## bare monoclinic-phase HfO<sub>2</sub> (001) substrate, surface Hf atom (bonded to 6 O; 0.8 Å below the adsorbate-free surface's top heavy atom) beside intact adsorbed Si2H6, surface coverage 0.95 nm⁻²
PBEsol ΔSCF on r²SCAN+rVV10 geometries results
remark: its lab check passed, but had no case like this; the surface is metastable, as it has a lower form; its calibration, in a metal, may not carry over; at best metastable, as a reacted form is lower; a bond of the surface opens; less sure for a transition metal in a compound
Hf 4f7/2 binding energy (referenced to the vacuum level of the adsorbate-free surface, calibrated to one measured line): 21.85 eV

## amorphous InGaZnO<sub>4</sub> with 6.9 OH groups/nm², Hf atom (bonded to 4 N, and to O of the surface) of intact adsorbed Hf(NEtMe)4, surface coverage 0.43 nm⁻²
HSE06 ΔSCF on r²SCAN+rVV10 geometries results
remark: its lab check passed, but had no case like this; one small patch, and a learned potential made the glass; the surface is metastable, as it has a lower form; its calibration, in a metal, may not carry over; at best metastable, as a reacted form is lower; less sure for a transition metal in a compound
Hf 4f7/2 binding energy (referenced to the vacuum level of the adsorbate-free surface, calibrated to one measured line): 20.23 eV

## pristine copper (111) substrate, Hf atom (bonded to 4 N, and to Cu of the surface) of intact adsorbed Hf(NEtMe)4, surface coverage 0.67 nm⁻²
PBEsol ΔSCF on r²SCAN+rVV10 geometries results
remark: its lab check passed, but had no case like this; its calibration, in a metal, may not carry over; less sure for a transition metal in a compound
Hf 4f7/2 BE (vs. E<sub>F</sub>, one-point calibration to experiment): 15.29 eV

## bare 4H-SiC(11-20), Hf atom (bonded to 4 N, and to C of the surface) of intact adsorbed Hf(NMe2)4, surface coverage 0.93 nm⁻²
HSE06 ΔSCF on r²SCAN+rVV10 geometries results
remark: its lab check passed, but had no case like this; partly dissociated, with a bond stretched by over 18%; its calibration, in a metal, may not carry over; less sure, as electrons probably drifted into a level that the hole pulls down; less sure for a transition metal in a compound
Hf 4f7/2 binding energy (referenced to the vacuum level of the adsorbate-free surface, calibrated to one measured line): 22.37 eV

## clean MgO(100) slab, Hf atom (bonded to 4 N, and to O of the surface) of intact adsorbed Hf(NEtMe)4, surface coverage 0.71 nm⁻²
r²SCAN ΔSCF on r²SCAN+rVV10 geometries results
remark: its lab check passed, but had no case like this; its calibration, in a metal, may not carry over; less sure for a transition metal in a compound
Hf 4f7/2 binding energy (referenced to the vacuum level of the adsorbate-free surface, calibrated to one measured line): 20.14 eV

## clean (010) surface of β-Ga<sub>2</sub>O<sub>3</sub>, Hf atom (bonded to 3 N and C, and to 2 O of the surface) of intact adsorbed HfCp(NMe2)3, surface coverage 0.73 nm⁻²
HSE06 ΔSCF on r²SCAN+rVV10 geometries results
remark: its lab check passed, but had no case like this; the surface is metastable, as it has a lower form; partly dissociated, with a bond stretched by over 18%; its calibration, in a metal, may not carry over; a bond of the surface opens; less sure for a transition metal in a compound
Hf 4f7/2 binding energy (referenced to the vacuum level of the adsorbate-free surface, calibrated to one measured line): 22.53 eV

## hydroxylated monoclinic ZrO2(-111), with 4.5 bridging OH per nm², Hf atom (bonded to O and 11 C, and to O of the surface) of intact adsorbed Hf(MeCp)2Me(OMe), coverage 0.75 per nm²
PBEsol ΔSCF on r²SCAN+rVV10 geometries results
remark: its lab check passed, but had no case like this; its calibration, in a metal, may not carry over; less sure for a transition metal in a compound
Hf 4f7/2 binding energy (referenced to the vacuum level of the adsorbate-free surface, calibrated to one measured line): 20.54 eV

## OCH<sub>3</sub>-terminated α-cristobalite SiO<sub>2</sub>(101) (4.9 OCH<sub>3</sub>/nm²), Hf atom (bonded to 4 Cl, and to 2 O of the surface) of intact adsorbed HfCl4, surface coverage 0.61 nm⁻²
PBEsol ΔSCF on r²SCAN+rVV10 geometries results
remark: its lab check passed, but had no case like this; its calibration, in a metal, may not carry over; less sure for a transition metal in a compound
Hf 4f7/2 binding energy (referenced to the vacuum level of the adsorbate-free surface, calibrated to one measured line): 21.59 eV